DFT results

CaGa2In2Ir (Pmma) was studied in DFT (r2SCAN), where its Fermi-level DOS including spin-orbit effects equals 0.21 per eV per atom.
ScIr6Ga5 (Immm) was studied in DFT (r2SCAN), where its calculated electronic band gap Eg with SOC included equals 0.00 eV.
Within r2SCAN+rVV10, CsI4Sn (Cmcm) is found to have an interband contribution to ε2 at 0.5 eV of 0.69, an interband contribution to ε2 at 0.75 eV of 2.3, an interband contribution to ε2 at 1 eV of 3.9, an interband contribution to ε2 at 1.25 eV of 3.3, an interband contribution to ε2 at 1.5 eV of 1.8 and an interband contribution to ε2 at 2 eV of 1.5.
Within DFT (r2SCAN), CuGaMg3Y3Zn (P-6) is found to have a ρλ along the worst axis of 26.7 ×10⁻¹⁶ Ω m².
AgIn2Al (R3m) was studied in DFT (r2SCAN), where its real part of the relative permittivity at 633 nm equals -31 and its imaginary permittivity ε″ at 633 nm equals 32.
Within DFT (r2SCAN), Al9CaNi (P63/mmc) is found to have a real part of the relative permittivity at 633 nm of -14 and an imaginary permittivity ε″ at 633 nm of 39.
Within DFT (r2SCAN), Bi2CuPdO6 (P21/c) is found to have an electron effective mass for density of states calculations of 2.3 m0, a conduction-band effective DOS at 300 K of 9e+19 cm⁻³, a gap to the next-higher conduction band in the same spin channel of 0.00 eV, a mh of 3.0 m0, an effective hole mass for density of states calculations of 6.9 m0 and an effective density of states in the valence band at 300 K of 4.5e+20 cm⁻³.
Within r2SCAN+U, CsI8NpTl2 (P-1) is found to have a net spin moment of 0.25 Bohr magnetons per atom.
La3Ni8Rh (R-3m) was studied in DFT (r2SCAN), where its density of states at the Fermi energy equals 0.58 per eV per atom.
La2ZnO4 (Pnma) was studied in DFT (r2SCAN), where its elastic tensor component C44 equals 25.2 GPa, its elastic tensor component C55 equals 50.7 GPa and its elastic tensor component C66 equals 38.5 GPa.
GeO6TiV (P42nm) was studied in hybrid DFT (HSE06), where its calculated bandgap energy equals 3.04 eV.
BiS2Sc (R-3m) was studied in DFT (r2SCAN), where its L* value equals 68, its CIELAB a* (+ red, − green) equals -8, its CIELAB b* equals 11 and its C*ab equals 14.
Hf2RhTa (P4/mmm) was studied in DFT (r2SCAN), where its bare plasma frequency ωpl equals 4.76 eV, its Fermi-surface rms average of vF equals 4.82 ×10⁵ m/s, its ρ0λ product equals 11.2 ×10⁻¹⁶ Ω m², its minimum plasma frequency equals 2.98 eV, its ħω_p (max) equals 5.43 eV and its resistivity × MFP along the best axis equals 8.81 ×10⁻¹⁶ Ω m².
Ba3O6W (R-3) was studied in DFT (r2SCAN), where its E_form equals -2.87 eV per atom.
Zr4PdPt (Cmmm) was studied in DFT (r2SCAN), where its interband contribution to ε2 at 0.5 eV equals 40, its interband contribution to ε2 at 0.75 eV equals 45, its interband contribution to ε2 at 1 eV equals 40, its interband contribution to ε2 at 1.25 eV equals 32, its interband contribution to ε2 at 1.5 eV equals 34 and its interband contribution to ε2 at 2 eV equals 27.
Lu3PdRu2 (P4/mmm) was studied in DFT (r2SCAN), where its interband contribution to ε2 at 3 eV equals 10 and its interband contribution to ε2 at 5 eV equals 11.
AlFrS2 (C2/c) was studied in r2SCAN+rVV10 shifted to the HSE06 gap, where its direct absorption edge (α = 1 μm⁻¹) equals 4.99 eV, its calculated absorption onset relative to the band gap equals 0.67 eV, its direct absorption edge (α = 10 μm⁻¹) equals 5.32 eV, its direct optical absorption coefficient α at λ = 589 nm equals 0.00 per μm and its η_max of an ideal 0.5 μm thick solar cell (direct transitions only) equals 0.0 %.
AuIn2La3 (P4/mmm) was studied in DFT (r2SCAN), where its La 5d PDOS at EF (states/eV/La atom) equals 0.99, its La 4f PDOS at EF (states/eV/La atom) equals 0.10, its Au 5d PDOS at EF (states/eV/Au atom) equals 0.11, its In 5s PDOS at EF (states/eV/In atom) equals 0.038 and its In 5p PDOS at EF (states/eV/In atom) equals 0.39.
BaO6SbSrY (F-43m) was studied in DFT (r2SCAN), where its calculated minimum vertical gap between the valence and conduction bands equals 4.69 eV and its calculated electronic band gap Eg with SOC included equals 4.69 eV.
CsDyMnS3 (Cmcm) was studied in hybrid DFT (HSE06) (remark: 4f levels left out), where its calculated minimum vertical gap between the valence and conduction bands equals 3.17 eV.
BaIn2Se4 (Fddd) was studied in r2SCAN+rVV10, where its mean Bader atomic volume of barium equals 27.8 Å^3, its mean Bader atomic volume of indium equals 20.3 Å^3 and its mean Bader atomic volume of selenium equals 36.5 Å^3.
Li6O6OsRb (R-3m) was studied in hybrid DFT (HSE06), where its calculated minimum vertical gap between the valence and conduction bands equals 3.23 eV.
GaSb3Ti5 (P63/mcm) was studied in DFT (r2SCAN), where its Ti 3d PDOS at EF (states/eV/Ti atom) equals 0.83, its Ga 4s PDOS at EF (states/eV/Ga atom) equals 0.012, its Ga 4p PDOS at EF (states/eV/Ga atom) equals 0.087, its Sb 5s PDOS at EF (states/eV/Sb atom) equals 0.008 and its Sb 5p PDOS at EF (states/eV/Sb atom) equals 0.068.
CrInMnS4 (Imma) was studied in DFT (r2SCAN), where its normalized first moment of the occupied Cr 3d projected density of states about the VBM equals -2.09 eV, its 3p orbital population per S atom (occupied states) equals 4.8 and its normalized first moment of the occupied S 3p projected density of states about the VBM equals -2.71 eV.
AsMn3N (I4/mcm) was studied in DFT (r2SCAN), where its average QTAIM charge of Mn equals 1.01 e, its average QTAIM charge of As equals -1.31 e and its average QTAIM charge of N equals -1.73 e.
BaGe3Ni (Cmcm) was studied in DFT (r2SCAN), where its elastic tensor component C44 equals 55.7 GPa, its elastic tensor component C55 equals 28.3 GPa and its elastic tensor component C66 equals 48.8 GPa.
Within DFT (r2SCAN), BaSn2F6 (C2/c) is found to have a hull distance of 30 meV atom⁻¹, an E_coh of 4.53 eV per atom, a crystal density of 5.20 g/cm3 and an energy of formation including the spin-orbit interaction of -2.991 eV per atom.
Within r2SCAN+rVV10, Ba2Sn2S5 (C2/m) is found to have an EFG tensor eigenvalue Vzz for Ba of 7.24 ×10²¹ V/m², an EFG asymmetry parameter η at the Ba site of 0.71, an unsigned quadrupole coupling constant (QCC) of Ba of 41.3 MHz, a position of the highest-frequency peak in the barium NQR spectrum of 22.3 MHz, an EFG tensor eigenvalue Vzz for Sn of -18.7 ×10²¹ V/m² and an EFG asymmetry parameter η at the Sn site of 0.48.
Au3Ba3Pd2 (Cmcm) was studied in DFT (r2SCAN), where its 5p orbital population per Ba atom (occupied states) equals 6.0, its Ba 5p-band center vs. EF (occupied states) equals -13.83 eV, its 4d orbital population per Pd atom (occupied states) equals 9.7, its Pd 4d-band center vs. EF (occupied states) equals -2.29 eV, its 5d orbital population per Au atom (occupied states) equals 9.8 and its Au 5d-band center vs. EF (occupied states) equals -4.40 eV.
Ag5La4Ru2 (P2/m) was studied in DFT (r2SCAN), where its interband contribution to ε2 at 3 eV equals 12 and its interband contribution to ε2 at 5 eV equals 5.3.
Within r2SCAN+rVV10, PbSe2Sn (P4/mmm) is found to have a mean Bader atomic volume of lead of 24.9 Å^3, a mean Bader atomic volume of tin of 24.5 Å^3 and a mean Bader atomic volume of selenium of 31.2 Å^3.
Within hybrid DFT (HSE06), Al3Si2O7(OH)3 (P-1) is found to have a calculated bandgap energy of 7.67 eV.